When Ag₃BO₃ (R32) (ε_[0001] = +2.4%, uniaxial) is calculated with LDA, the elastic strain energy is 1.230 meV/atom and the axial stress under uniaxial loading (tensile positive) is 1.238 GPa.

When 2H-Ge (-1% biaxial strain parallel to (0001)) is calculated with PET-OMat-S (machine-learned potential), the elastic strain energy is 2.156 meV/atom and the mean in-plane stress (negative in compression) is -1.480 GPa.

When wurtzite GaN ((0001) biaxial strain, ε∥ = +3%, ε⊥ = 0) is calculated with PET-OMAD-S (machine-learned potential), the elastic strain energy is 26.76 meV/atom and the mean in-plane stress (negative in compression) is 11.70 GPa.

We ran PBEsol on LiC (Immm) ((001) biaxial strain, ε∥ = +4.5%, ε⊥ = 0) and found that its elastic strain energy is 15.51 meV/atom and its mean in-plane stress (negative in compression) is 4.989 GPa.

When α-HgS (-1% biaxial strain parallel to (0001)) is calculated with PET-OMat-S+D3(BJ) (machine-learned potential), the elastic strain energy is 0.578 meV/atom and the mean in-plane stress (negative in compression) is -0.405 GPa.

We ran SevenNet-0 (machine-learned potential) on Al₄ZnCdO₈ (Cm) (shear strain of +3.38% between the [010] and [100] directions) and found that its elastic strain energy is 1.134 meV/atom and its shearing stress is 1.036 GPa.

When Si₅C₃ (P4̄3m) (-3% biaxial strain parallel to (001)) is calculated with PBE, the elastic strain energy is 23.59 meV/atom and the mean in-plane stress (negative in compression) is -10.00 GPa.

We ran PBEsol on KLaTiO4 (P4/nmm) (+2% biaxial strain in the (001) plane) and found that its elastic strain energy is 5.488 meV/atom and its mean in-plane stress (negative in compression) is 3.249 GPa.

When CuAl (R3̄m) (-0.5% biaxial strain parallel to (101̄0)) is calculated with EAM (force field), the elastic strain energy is 0.553 meV/atom and the mean in-plane stress (negative in compression) is -1.343 GPa.

We ran PBEsol on cubic NbKO₃ (-1.5% biaxial strain parallel to (110)) and found that its elastic strain energy is 6.891 meV/atom and its mean in-plane stress (negative in compression) is -5.987 GPa.

When a two-dimensional crystal of PtPI (biaxial in-plane strain ε = +2%) is calculated with PBE, the elastic strain energy is 7.167 meV/atom and the avg. in-plane σ2D (tension > 0) is 1.408 N/m.

When Ge₃Si₃N₈ (Pm) (+0.75% biaxial strain parallel to (100)) is calculated with PET-OMat-S (machine-learned potential), the elastic strain energy is 1.514 meV/atom and the mean in-plane stress (negative in compression) is 2.775 GPa.